DFT results

| Crystal | Space group | Case | Method | Result |
|---|---|---|---|---|
| rhombohedral Ga2CaGeO6 | R-3 | - | r2SCAN | density 4.789 g/cm³; mean distance to the nearest neighbour 1.966 Å; lattice constant a 5.031 Å; lattice constant c 16.52 Å; mean distance from the Ga site to its 3 nearest neighbours 1.929 Å |
| monoclinic SnTl2SeTe | P21/m | - | r2SCAN | density 7.029 g/cm³; mean distance to the nearest neighbour 2.906 Å; lattice constant a 9.077 Å; lattice constant b 4.460 Å; lattice constant c 9.567 Å; β of the conventional cell 116.4 ° |
| monoclinic CuCo3Se4S4 | C2/m | - | r²SCAN+rVV10 | density 5.663 g/cm³; mean distance to the nearest neighbour 2.274 Å; lattice constant a 9.652 Å; lattice constant b 6.899 Å; lattice constant c 7.673 Å; β of the conventional cell 128.2 ° |
| orthorhombic PbLi2GeS3Se | Cmc21 | Cm order with 39% unlike pairs | HSE06 | density 4.510 g/cm³; mean distance to the nearest neighbour 2.389 Å; lattice constant a 9.255 Å; lattice constant b 9.380 Å; lattice constant c 7.954 Å |